Rh3F4 (Cmmm) by r2SCAN -> ρ 6.86 g/cm3, ΔE vs. competing phases 322 meV per atom, atomisation energy per atom 3.89 eV/atom, Fermi-level density of states 0.54 per eV per atom
Li2RuNbO6 (R3) by r2SCAN -> mean atomic volume 10.2 Å³ per atom
SrCoMoN3 (P21) by r²SCAN+rVV10 -> highest magnetic moment on any atom 1.55 Bohr magnetons, saturation magnetisation μ_0M_s 0.00 T, energy of the lowest non-ferromagnetic order relative to the ferromagnetic state -32 meV per magnetic atom
Ba3Sr2La10Al6Mo4O35 (Immm) by r2SCAN -> magnetic moment 0.00 Bohr magnetons per atom